Simulation summary

Task: estimate the LDA result for half-Heusler TiCoAs ([001], [110] shear strain component = +4.5%).
Answer: computed energy band gap 1.18 eV